With rev-vdW-DF2, we obtain for Tl2PtBr4 (space group I4/m) a magnetic moment of 0.00 μ_B/atom. Calculations on Y2Br3Cl3 (space group R3) with r2SCAN+rVV10 yield a density of 3.38 g/cc, an E_hull (compound itself excluded from the hull) of 11 meV/atom and a cohesive energy (E_coh) of 4.54 eV per atom. Calculations on RbZnScTe3 (space group Cmcm) with r2SCAN+rVV10 yield a largest principal effective mass of holes of 2.51 m₀, an energy separation between the highest and second-highest valence bands at the VBM k-point of 0.16 eV, a minimum energy separation to the next conduction band for states near the CBM of 0.04 eV and a smallest energy separation to the next band among states near the valence band maximum of 0.08 eV. Calculations on In3VSe4 (space group I-43m) with GGA-PBE yield a conduction-band effective mass of 1.84 m₀. With r²SCAN, we obtain for Hf2S (space group P-3m1) a ΔEf of -1.14 eV per atom. With r2SCAN+rVV10, we obtain for Sc3In3SnSe7 (space group R3) a mean atomic volume of 25.4 Å³/atom. With r²SCAN, we obtain for SrSn3 (space group P63/mmc) a magnetic moment of 0.00 μ_B/atom. Calculations on CaGaP (space group P4/nmm) with the learned potential PET-MAD, at its own relaxed structure and not DFT's yield a MLIP-relaxed volume of 23.40 Å³/atom, a formation energy from a machine learning potential at its own optimized geometries of -0.807 eV per atom and a formation energy with respect to competing phases, with relaxations and energies from the same ML interatomic potential of 157 meV/atom.